{"formula": "SrCu4Sn2", "sg": "I4/mcm", "case": "(101) surface, 11.2 Å film", "xc": "rev-vdW-DF2", "E_vac − EF [eV]": 3.99}
{"formula": "ordered Ti2CS0.5Se0.5(11-20) slab", "sg": "No. 187", "case": "6.4 Å thick film", "xc": "DFT (r2SCAN)", "E_vac − EF [eV]": 4.03}
{"formula": "CaRhP", "sg": "I41md", "case": "(100) surface, 8.2 Å film", "xc": "r2SCAN+SOC", "E_vac − EF [eV]": 3.25}
{"formula": "Pt5Cu2Ga(100) slab", "sg": "No. 55", "case": "10.7 Å thick film", "xc": "DFT-PBEsol", "E_vac − EF [eV]": 5.02}
{"formula": "Ca3FeN3(001) slab", "sg": "No. 63", "case": "5.0 Å thick film", "xc": "DFT (r2SCAN)", "E_vac − EF [eV]": 2.84}
{"formula": "IrCoGa2(110) slab", "sg": "No. 123", "case": "4.2 Å thick film", "xc": "HISS", "E_vac − EF [eV]": 4.90}
{"formula": "VPd3Cu2", "case": "slab cut parallel to the (101) plane, ~13 Å thick ({301} of the parent tetragonal lattice), outermost Cu replaced by Au", "xc": "DFT (r2SCAN)", "E_vac − EF [eV]": 4.72}
{"formula": "NbMo4SSe9", "case": "two-dimensional crystal", "xc": "DFT-PBEsol", "remark": "doubtful", "E_vac − EF [eV]": 5.49}